K4FeTe3 [P213] / DFT (r2SCAN) / volume: 38.8 Å³ per atom
MnCuZnP2 [Cm] / r2SCAN+rVV10 / volume: 15.5 Å³ per atom
ZnHfRuO6 [P-421m] / r2SCAN+rVV10 / volume: 11.4 Å³ per atom
NiSi3 [Cmcm], no spin / DFT (r2SCAN) / volume: 15.7 Å³ per atom
PAt3O4 [P2/c] / r2SCAN+rVV10 / volume: 24.1 Å³ per atom
SnMoO5 [P21] / r2SCAN+rVV10 / volume: 11.9 Å³ per atom
LaScSnO5 [Pbam] / r2SCAN+rVV10 / volume: 13.6 Å³ per atom
Na2Ni2(SO4)3 [C2/c] / r2SCAN+U / volume: 12.3 Å³ per atom